We ran HSEsol on the (11-20) face of InScS2 (space group P6_3/mmc) (7.3 Å thick) and found that its ionisation energy is 4.88 eV.
When the (110) face of Al2Ni2PtRu (space group P4mm) (5.9 Å thick) is calculated with r2SCAN+rVV10, the electron work function is 5.01 eV.
We ran HISS on FeK2GeTe4 (space group I-42m) and found that its theoretical max. energy gap near EF is 0.873 eV, its theoretical gap between the highest occupied and lowest unoccupied levels is 0.873 eV and its maximum site-projected spin moment is 3.631 Bohr magnetons.
When a Mn atom occupying a Si lattice site in Mn5Si3-type Zr5Si3 (space group P6_3/mcm) (1-in-12 replacement) is calculated with GGA-PBEsol, the substitution energy is 3.13 eV.
When a neutral Se vacancy (site 1 of 5) in Ta2W2S3Se5 (space group P3m1) (48-atom cell, from the pure elements) is calculated with r2SCAN-L (remark: doubtful: it includes the strain energy of another functional's geometry), the ΔEf is 3.18 eV.
We ran r2SCAN+SOC on Ag4Au (space group I4/mmm) (remark: doubtful: it includes the strain energy of another functional's geometry) and found that its enthalpy of formation is -0.03 eV per atom.
When the (0001) face of trilithium arsenide (space group P6_3/mmc) (7.8 Å thick) is calculated with evGW0@r2SCAN, the theoretical band-gap energy is 2.67 eV.
When the (11-20) face of Cu2Nb (space group P6/mmm) (10.6 Å thick) is calculated with r²SCAN, the theoretical band-gap energy is 0.00 eV.